r²SCAN+rVV10 predicts that (001)-oriented polar orthorhombic HfO2 (space group Pca2_1) between short-circuited titanium-terminated TiN(111) electrodes (8 cation planes thick, rock-salt TiN strained to fit the film, abrupt single-domain model, polarization counted from cubic fluorite, with 1/2 O removed and 1/2 F added for each outermost cation at its top interface, polarized toward the top interface, planes counted from the interface that the polarization points away from) (remark: not checked against measurements) has a local cation–anion polar displacement normal to the interface at cation plane 2 of 0.27 Å, a local cation–anion polar displacement normal to the interface at cation plane 3 of 0.28 Å, a local cation–anion polar displacement normal to the interface at cation plane 4 of 0.28 Å, a local cation–anion polar displacement normal to the interface at cation plane 5 of 0.28 Å, a local cation–anion polar displacement normal to the interface at cation plane 6 of 0.28 Å and a local cation–anion polar displacement normal to the interface at cation plane 7 of 0.28 Å.